First-principles data

Si(110):H (1 H per top Si), etch step (*Si)(*SiH)2Si• + CCl4(g) → (*Si)(*SiH)2SiCl + CCl3(g) (the dangling bond taking Cl from CCl4), 1.25 nm² surface cell by HSE06-D3(BJ)//r2SCAN+rVV10 with a ωB97M-V cluster correction (remark: not checked against measurements) -> E_ads = E(surface + reactant) − E(surface) − E(reactant) -0.40 eV, relative energy of the separated products (separated reactants = 0) -1.37 eV, reaction energy before product desorption (relative to isolated reactants) -1.70 eV, E_des of the gaseous product 0.33 eV
hydroxylated m-HfO2(-111) slab carrying 2.3 terminal OH and 2.3 bridging OH groups per square nanometre, reaction O-H* + SiI4 → O-SiI3* + HI (first ligand exchange), 1.31 nm² supercell by HSE06-D3(BJ)//r2SCAN+rVV10 (remark: not checked against measurements; includes a rearrangement of the surface; the reference surface relaxed to a lower form; the surface rearranged as it relaxed) -> E(pre-reaction complex) − E(surface) − E(gas-phase reactant) -1.88 eV